With r2SCAN+rVV10//rev-vdW-DF2, we obtain for CH3CH2I(ads) on Ni(111) (remark: the same calculation in rev-vdW-DF2 missed its lab check on binding energies) a harmonic free energy of adsorption at 10 Pa (200 °C) of 0.02 eV, a harmonic free energy of adsorption at 10 Pa (300 °C) of 0.26 eV and a harmonic free energy of adsorption at 10 Pa (400 °C) of 0.50 eV.
Calculations on CH3CH2CH3 on the N/Ti-terminated (100) surface of TiN with optB88-vdW//rev-vdW-DF2 (remark: the same calculation in rev-vdW-DF2 missed its lab check on binding energies) yield a harmonic free energy of adsorption at 10 Pa (200 °C) of 0.66 eV, a harmonic free energy of adsorption at 10 Pa (300 °C) of 0.87 eV and a harmonic free energy of adsorption at 10 Pa (400 °C) of 1.09 eV.